First-principles data

gaseous Sn(OMe)2 | ωB97M-V//PBE0-D3(BJ) | spin multiplicity of the ground state: 1
gaseous MoOClI⁻, anion of: chloroiodooxomolybdenum | ωB97M-V//ωB97X-D3(BJ) | ground-state multiplicity: 2